First-principles data

Calculations on a Li dopant on a Zn site next to a Zn-on-Ga antisite in indium gallium zinc oxide (InGaZnO$_{4}$) (#10) (with its cations ordered, in its lowest form at each charge) with r2SCAN meta-GGA (remark: not checked against measurements) yield a minimum principal component of the elastic dipole tensor for q = 0 (positive = expansive) of 1.5 eV, a second-largest principal component of the elastic dipole tensor for charge state 0 (positive if the defect expands the lattice) of 3.9 eV and a largest eigenvalue of the defect force-dipole tensor at charge 0 (positive when the defect expands the lattice) of 12.2 eV.
Calculations on a B dopant on a C site next to a B dopant on a Si site in 3C-carborundum (#216) (in its lowest form at each charge) with r2SCAN meta-GGA (remark: not checked against measurements) yield a lowest principal value of the elastic dipole tensor for q = -1, E$_{F}$ = E$_{VBM}$ (positive = expansive) of -2.8 eV, an elastic dipole tensor, middle principal component, q = -1, E$_{F}$ at VBM, positive if the defect expands the lattice of -0.7 eV and a largest eigenvalue of the defect force-dipole tensor at charge -1, with the Fermi level at the valence band edge (positive when the defect expands the lattice) of -0.7 eV.
Calculations on Pd on Si's site in beta-Si3N4 (P63/m) (in its lowest form at each charge) with HSE06 hybrid DFT (remark: the spin is unsure; the supercell may bias an open shell's anisotropy; not checked against measurements) yield a lowest principal value of the elastic dipole tensor for q = -1, E$_{F}$ = E$_{VBM}$ (positive = expansive) of 14.1 eV, an elastic dipole tensor, middle principal component, q = -1, E$_{F}$ at VBM, positive if the defect expands the lattice of 21.1 eV and a largest eigenvalue of the defect force-dipole tensor at charge -1, with the Fermi level at the valence band edge (positive when the defect expands the lattice) of 21.4 eV.
With r2SCAN meta-GGA, we obtain for interstitial N in hafnium zirconate (HfZrO$_{4}$) (#7) (an ordered alloy, in its lowest form at each charge) (remark: the same atoms are lower as another defect; not checked against measurements) a lowest principal value of the elastic dipole tensor for q = -3, E$_{F}$ = E$_{VBM}$ (positive = expansive) of 6.1 eV, an elastic dipole tensor, middle principal component, q = -3, E$_{F}$ at VBM, positive if the defect expands the lattice of 16.2 eV and a largest eigenvalue of the defect force-dipole tensor at charge -3, with the Fermi level at the valence band edge (positive when the defect expands the lattice) of 26.3 eV.
Calculations on interstitial La in CuAu-I ordered GaInAs$_{2}$ (#115) (an ordered alloy, in the lowest form on its migration path) with r2SCAN meta-GGA (remark: a rival form or path lies close; not checked against measurements) yield a lowest principal value of the elastic dipole tensor for q = +3, E$_{F}$ = E$_{VBM}$ (positive = expansive) of 13.3 eV, an elastic dipole tensor, middle principal component, q = +3, E$_{F}$ at VBM, positive if the defect expands the lattice of 20.0 eV and a largest eigenvalue of the defect force-dipole tensor at charge +3, with the Fermi level at the valence band edge (positive when the defect expands the lattice) of 22.7 eV.
Calculations on interstitial Br in polar orthorhombic hafnium(IV) oxide (#29) (in the lowest form on its migration path) with GGA-PBEsol (remark: a rival form or path lies close; not checked against measurements) yield a lowest principal value of the elastic dipole tensor for q = +1, E$_{F}$ = E$_{VBM}$ (positive = expansive) of 14.6 eV, an elastic dipole tensor, middle principal component, q = +1, E$_{F}$ at VBM, positive if the defect expands the lattice of 27.6 eV and a largest eigenvalue of the defect force-dipole tensor at charge +1, with the Fermi level at the valence band edge (positive when the defect expands the lattice) of 31.8 eV.
With r2SCAN meta-GGA, we obtain for an Au dopant on a Mg site in magnesium monoxide (MgO) (in its lowest form at each charge) (remark: the supercell may bias an open shell's anisotropy; not checked against measurements) a minimum principal component of the elastic dipole tensor for q = 0 (positive = expansive) of 7.6 eV, a second-largest principal component of the elastic dipole tensor for charge state 0 (positive if the defect expands the lattice) of 7.6 eV and a largest eigenvalue of the defect force-dipole tensor at charge 0 (positive when the defect expands the lattice) of 17.4 eV.
With HSE06 hybrid DFT, we obtain for N on Ga's site in wurtzite GaN (P63mc) (in its lowest form at each charge) (remark: not checked against measurements) a minimum principal component of the elastic dipole tensor for q = 0 (positive = expansive) of -15.4 eV, a second-largest principal component of the elastic dipole tensor for charge state 0 (positive if the defect expands the lattice) of -15.4 eV and a largest eigenvalue of the defect force-dipole tensor at charge 0 (positive when the defect expands the lattice) of 7.4 eV.
With r2SCAN meta-GGA, we obtain for an Y dopant on a Si site in zinc-blende SiGe (an ordered alloy, in its lowest form at each charge) (remark: not checked against measurements) a minimum principal component of the elastic dipole tensor for q = 0 (positive = expansive) of 9.1 eV, a second-largest principal component of the elastic dipole tensor for charge state 0 (positive if the defect expands the lattice) of 9.4 eV and a largest eigenvalue of the defect force-dipole tensor at charge 0 (positive when the defect expands the lattice) of 9.4 eV.
With HSE06 hybrid DFT, we obtain for interstitial Mg in zinc monoxide (ZnO) (in the lowest form on its migration path) (remark: a rival form or path lies close; not checked against measurements) a lowest principal value of the elastic dipole tensor for q = +2, E$_{F}$ = E$_{VBM}$ (positive = expansive) of 7.0 eV, an elastic dipole tensor, middle principal component, q = +2, E$_{F}$ at VBM, positive if the defect expands the lattice of 12.3 eV and a largest eigenvalue of the defect force-dipole tensor at charge +2, with the Fermi level at the valence band edge (positive when the defect expands the lattice) of 12.3 eV.
With r2SCAN meta-GGA, we obtain for a N dopant on an O site next to interstitial H in bixbyite diindium trioxide (in its lowest form at each charge) (remark: the pair may not be bound; the supercell may bias an open shell's anisotropy; not checked against measurements) a lowest principal value of the elastic dipole tensor for q = +3, E$_{F}$ = E$_{VBM}$ (positive = expansive) of 9.6 eV, an elastic dipole tensor, middle principal component, q = +3, E$_{F}$ at VBM, positive if the defect expands the lattice of 14.8 eV and a largest eigenvalue of the defect force-dipole tensor at charge +3, with the Fermi level at the valence band edge (positive when the defect expands the lattice) of 18.2 eV.
Calculations on a N dopant on an O site next to an O vacancy in monoclinic zirconium(IV) oxide (in its lowest form at each charge) with r2SCAN meta-GGA (remark: not checked against measurements) yield a lowest principal value of the elastic dipole tensor for q = +1, E$_{F}$ = E$_{VBM}$ (positive = expansive) of -2.7 eV, an elastic dipole tensor, middle principal component, q = +1, E$_{F}$ at VBM, positive if the defect expands the lattice of 2.4 eV and a largest eigenvalue of the defect force-dipole tensor at charge +1, with the Fermi level at the valence band edge (positive when the defect expands the lattice) of 3.1 eV.
Calculations on a substitutional Ga dopant next to a substitutional Ga dopant in elemental silicon (Si) (in its lowest form at each charge) with HSE06 hybrid DFT yield a minimum principal component of the elastic dipole tensor for q = 0 (positive = expansive) of -0.9 eV, a second-largest principal component of the elastic dipole tensor for charge state 0 (positive if the defect expands the lattice) of 9.6 eV and a largest eigenvalue of the defect force-dipole tensor at charge 0 (positive when the defect expands the lattice) of 9.6 eV.
Calculations on a P dopant on a Si site next to an O vacancy in α-quartz silicon(IV) oxide (#154) (in its lowest form at each charge) with DD-r²SCAN (remark: depends on the cell's size; not checked against measurements) yield a lowest principal value of the elastic dipole tensor for q = -1, E$_{F}$ = E$_{VBM}$ (positive = expansive) of -12.9 eV, an elastic dipole tensor, middle principal component, q = -1, E$_{F}$ at VBM, positive if the defect expands the lattice of 2.1 eV and a largest eigenvalue of the defect force-dipole tensor at charge -1, with the Fermi level at the valence band edge (positive when the defect expands the lattice) of 6.3 eV.
Calculations on a Cu dopant on a Ga site next to interstitial H in gallium monoarsenide (GaAs) (in its lowest form at each charge) with r2SCAN meta-GGA yield a minimum principal component of the elastic dipole tensor for q = 0 (positive = expansive) of -1.9 eV, a second-largest principal component of the elastic dipole tensor for charge state 0 (positive if the defect expands the lattice) of 4.1 eV and a largest eigenvalue of the defect force-dipole tensor at charge 0 (positive when the defect expands the lattice) of 4.7 eV.
With r2SCAN meta-GGA, we obtain for a substitutional F dopant in carbon (C) (#227) (in its lowest form at each charge) a minimum principal component of the elastic dipole tensor for q = 0 (positive = expansive) of 17.0 eV, a second-largest principal component of the elastic dipole tensor for charge state 0 (positive if the defect expands the lattice) of 17.0 eV and a largest eigenvalue of the defect force-dipole tensor at charge 0 (positive when the defect expands the lattice) of 25.4 eV.
With GGA-PBEsol, we obtain for a Sb dopant on a Si site in MnP-type nickel monosilicide (#62) (remark: not checked against measurements) a P$_{min}$, lowest principal value of the elastic dipole tensor P$_{ij}$ (P > 0 for expansion) of 9.9 eV, a second-largest principal component of the elastic dipole tensor (positive if the defect expands the lattice) of 12.6 eV and a highest principal component of the elastic dipole tensor, P$_{max}$ (positive for expansion of the host) of 12.9 eV.
With HSE06 hybrid DFT, we obtain for a Li dopant on an Al site next to an O dopant on a N site in aluminium nitride (AlN) (in its lowest form at each charge) (remark: the spin is unsure; not checked against measurements) a lowest principal value of the elastic dipole tensor for q = +1, E$_{F}$ = E$_{VBM}$ (positive = expansive) of -0.7 eV, an elastic dipole tensor, middle principal component, q = +1, E$_{F}$ at VBM, positive if the defect expands the lattice of 2.9 eV and a largest eigenvalue of the defect force-dipole tensor at charge +1, with the Fermi level at the valence band edge (positive when the defect expands the lattice) of 8.0 eV.
With RPBE, we obtain for Co on Ru's site in hcp Ru (P63/mmc) (remark: the same calculation in PBEsol missed its lab check) a P$_{min}$, lowest principal value of the elastic dipole tensor P$_{ij}$ (P > 0 for expansion) of -5.5 eV, a second-largest principal component of the elastic dipole tensor (positive if the defect expands the lattice) of -5.1 eV and a highest principal component of the elastic dipole tensor, P$_{max}$ (positive for expansion of the host) of -5.1 eV.
Calculations on a Bi dopant on a Ti site in anatase titanium(IV) oxide (in its lowest form at each charge) with DD-r²SCAN (remark: not checked against measurements) yield a lowest principal value of the elastic dipole tensor for q = -1, E$_{F}$ = E$_{VBM}$ (positive = expansive) of 24.5 eV, an elastic dipole tensor, middle principal component, q = -1, E$_{F}$ at VBM, positive if the defect expands the lattice of 28.1 eV and a largest eigenvalue of the defect force-dipole tensor at charge -1, with the Fermi level at the valence band edge (positive when the defect expands the lattice) of 28.1 eV.
Calculations on a substitutional Fe dopant in hcp cobalt metal with RPBE (remark: this method missed its lab check) yield a P$_{min}$, lowest principal value of the elastic dipole tensor P$_{ij}$ (P > 0 for expansion) of 0.8 eV, a second-largest principal component of the elastic dipole tensor (positive if the defect expands the lattice) of 0.8 eV and a highest principal component of the elastic dipole tensor, P$_{max}$ (positive for expansion of the host) of 2.4 eV.
Calculations on a F dopant on an O site next to a Ga vacancy in beta-gallium sesquioxide (#12) (in its lowest form at each charge) with r2SCAN meta-GGA (remark: the supercell may bias an open shell's anisotropy; not checked against measurements) yield a minimum principal component of the elastic dipole tensor for q = 0 (positive = expansive) of -9.5 eV, a second-largest principal component of the elastic dipole tensor for charge state 0 (positive if the defect expands the lattice) of -1.0 eV and a largest eigenvalue of the defect force-dipole tensor at charge 0 (positive when the defect expands the lattice) of 2.7 eV.
Calculations on N on O's site next to interstitial H in rutile GeO2 (P42/mnm) (in its lowest form at each charge) with HSE06 hybrid DFT (remark: not checked against measurements) yield a minimum principal component of the elastic dipole tensor for q = 0 (positive = expansive) of 2.6 eV, a second-largest principal component of the elastic dipole tensor for charge state 0 (positive if the defect expands the lattice) of 5.3 eV and a largest eigenvalue of the defect force-dipole tensor at charge 0 (positive when the defect expands the lattice) of 7.7 eV.
With RPBE, we obtain for a Zn dopant on a Ta site next to a Ta vacancy in theta-tantalum(III) nitride (in the lowest form on its migration path) (remark: not checked against measurements) a P$_{min}$, lowest principal value of the elastic dipole tensor P$_{ij}$ (P > 0 for expansion) of -24.9 eV, a second-largest principal component of the elastic dipole tensor (positive if the defect expands the lattice) of -0.9 eV and a highest principal component of the elastic dipole tensor, P$_{max}$ (positive for expansion of the host) of 0.9 eV.